First-principles data

trigonal Ge₂SiC [P3m1], (112̄0) facet, 5.4 Å film by DFT (PBEsol) (remark: doubtful: it includes the strain energy of another functional's geometry) → γ_surf 1.0 J/m2
monoclinic Fe₃Ni₂ [C2/m], (100) facet, 5.8 Å film by DFT (PBE) → γ_surf 2.1 J/m2
rhombohedral AlCu [R3̄m], (112̄0) facet, 4.2 Å film by DFT-LDA (remark: doubtful: it includes the strain energy of another functional's geometry) → γ_surf 1.5 J/m2
rhombohedral TaSiC₂ [R3m], (112̄0) facet, 9.6 Å film by PET-OMat-S (machine-learned potential) → γ_surf 1.9 J/m2
orthorhombic WMo₂ [Fmmm], (010) facet, 11.1 Å film by DFT-LDA (remark: doubtful: it includes the strain energy of another functional's geometry) → γ_surf 3.3 J/m2
orthorhombic Sn₂CGe [Pmn2₁], (100) facet, 7.8 Å film by r2SCAN meta-GGA → γ_surf 0.9 J/m2
Ta2S5 [Pmmn], (010) surface, 21.9 Å film by PW91 (remark: doubtful: it includes the strain energy of another functional's geometry) → γ_surf 0.5 J/m2
CaBi2 [Cmcm], (001) surface, 4.5 Å film by DFT (PBEsol) → γ_surf 0.6 J/m2